Simulation summary

We ran r²SCAN on the (310) surface of NiCoCr4S8 (F-43m) and found that its r²SCAN adsorption energy E_ads of molecularly adsorbed CH4 is -0.17 eV. When the (10-10) CaIn2P2 surface (P6_3/mmc) is calculated with r²SCAN, the r²SCAN adsorption energy E_ads of molecularly adsorbed CH4 is -0.13 eV. When the (10-10) surface of CaCu5-type YFe5 (P6/mmm) is calculated with r²SCAN, the r²SCAN adsorption energy E_ads of molecularly adsorbed CH4 is -0.11 eV. When the (31-1) LiTiSi2O6 surface (C2/c) is calculated with r²SCAN, the r²SCAN adsorption energy E_ads of molecularly adsorbed CH4 is -0.16 eV. When the (111) surface of Zr2Zn3Al (Pmm2) is calculated with r²SCAN, the r²SCAN adsorption energy E_ads of molecularly adsorbed CH4 is -0.25 eV. We ran r²SCAN on the (001) HfVAs surface (I4/mmm) and found that its r²SCAN adsorption energy E_ads of molecularly adsorbed CH4 is -0.19 eV. When the (100) rock-salt zirconium carbide surface is calculated with r²SCAN, the r²SCAN adsorption energy E_ads of molecularly adsorbed CH4 is -0.11 eV. When the (0001) Cs5AuBi2 surface (R-3m) is calculated with r²SCAN, the r²SCAN adsorption energy E_ads of molecularly adsorbed CH4 is -0.10 eV. When the (230) Hg4Te3Se surface (Pmn2_1) is calculated with r²SCAN, the r²SCAN adsorption energy E_ads of molecularly adsorbed CH4 is -0.09 eV. We ran r²SCAN on the (100) MgCdSn2As4 surface (I-4) and found that its r²SCAN adsorption energy E_ads of molecularly adsorbed CH4 is -0.13 eV. We ran r²SCAN on the (110) Sc4Ni3Ir surface (Im-3m) and found that its r²SCAN adsorption energy E_ads of molecularly adsorbed CH4 is -0.12 eV. When the (010) SmPtGa4 surface (Cmcm) is calculated with r²SCAN, the r²SCAN adsorption energy E_ads of molecularly adsorbed CH4 is -0.16 eV. When the (10-10) surface of Sc6CoTe2 (P-62m) is calculated with r²SCAN, the r²SCAN adsorption energy E_ads of molecularly adsorbed CH4 is -0.13 eV. When the (211) surface of SrCd4Sn2 (P42/mnm) is calculated with r²SCAN, the r²SCAN adsorption energy E_ads of molecularly adsorbed CH4 is -0.17 eV. We ran r²SCAN on the (011) Tb3Cu4Sn2Ge2 surface (Immm) and found that its r²SCAN adsorption energy E_ads of molecularly adsorbed CH4 is -0.30 eV. We ran r²SCAN on the (221) surface of Mn3Ni5 (Cmmm) and found that its r²SCAN adsorption energy E_ads of molecularly adsorbed CH4 is -0.07 eV.